Simulation summary

[r²SCAN] scheelite-type KTcO4: one-dimensional r.m.s. amplitude of vibration of potassium atoms at 298 K = 0.145 angstrom, one-dimensional r.m.s. amplitude of vibration of technetium atoms at 298 K = 0.124 angstrom, one-dimensional r.m.s. amplitude of vibration of oxygen atoms at 298 K = 0.159 angstrom
[r²SCAN] PX-phase PbTiO3: average on-site IFC (Pb) = 116 N/m, average on-site IFC (Ti) = 396 N/m, average on-site IFC (O) = 183 N/m